{"formula": "Zr2Ti4NbN7", "sg": "R-3m", "xc": "r2SCAN+SOC", "density of states within about 0.4 eV of the Fermi level [states/eV per atom]": 0.394}
{"formula": "tetragonal HfTiNi₂Cu₂Ga₂", "sg": "#115", "case": "neutral antisite Ga on the Ti sublattice, supercell of 32 atoms", "xc": "HSE06", "density of states within about 0.4 eV of the Fermi level [states/eV per atom]": 0.298}
{"formula": "D022 VPd₃", "sg": "#139", "case": "Ti atom occupying a vanadium lattice site, on 1 of 8 sublattice sites", "xc": "PBEsol", "remark": "doubtful", "density of states within about 0.4 eV of the Fermi level [states/eV per atom]": 0.836, "spin polarisation near the Fermi level [%]": 4.76, "net spin moment of the cell [μB]": 0.371, "largest spin moment on one atom [μB]": 0.821}
{"formula": "NbW3Se5Te3", "sg": "P1", "case": "S substituting for Se (site 5 of 5), 1 in 10", "xc": "rev-vdW-DF2", "density of states within about 0.4 eV of the Fermi level [states/eV per atom]": 0.438}
{"formula": "monoclinic Ni₂AuSn₄", "sg": "#12", "xc": "PBEsol", "density of states within about 0.4 eV of the Fermi level [states/eV per atom]": 0.378}
{"formula": "orthorhombic NbPd₂", "sg": "#71", "case": "W atom occupying a Nb lattice site, doped with 20% tungsten", "xc": "PBEsol", "density of states within about 0.4 eV of the Fermi level [states/eV per atom]": 0.608}
{"formula": "cubic WRh₇", "sg": "#225", "case": "neutral antisite Rh on the W sublattice, supercell of 32 atoms", "xc": "HSE06", "density of states within about 0.4 eV of the Fermi level [states/eV per atom]": 0.720}
{"formula": "tetragonal Ag₂MnAlS₄", "sg": "#82", "xc": "r2SCAN+rVV10", "remark": "doubtful: the average over energy may be far from the value at the Fermi level itself, and can even change the other way", "density of states within about 0.4 eV of the Fermi level [states/eV per atom]": 0.324}
{"formula": "tetragonal Co₂B", "sg": "#140", "case": "Al atom occupying a B lattice site, on 1 of 8 sublattice sites", "xc": "vdW-DF-cx", "density of states within about 0.4 eV of the Fermi level [states/eV per atom]": 1.106, "spin polarisation near the Fermi level [%]": -47.61, "net spin moment of the cell [μB]": 14.55, "largest spin moment on one atom [μB]": 0.987}
{"formula": "Zr5ZnSn3", "sg": "P63/mcm", "case": "In substituting for Zn, 1 in 4", "xc": "HSE06", "density of states within about 0.4 eV of the Fermi level [states/eV per atom]": 0.561}
{"formula": "C15 TiCo₂", "sg": "#227", "case": "K atom occupying a Ti lattice site, on 1 of 8 sublattice sites", "xc": "r2SCAN+SOC", "density of states within about 0.4 eV of the Fermi level [states/eV per atom]": 1.284}
{"formula": "orthorhombic La₂Ir₅Ni₅", "sg": "#47", "case": "Co atom occupying an Ir lattice site (next to 4 Ir and 4 Ni), on 1 of 10 sublattice sites", "xc": "HSE06", "density of states within about 0.4 eV of the Fermi level [states/eV per atom]": 0.566}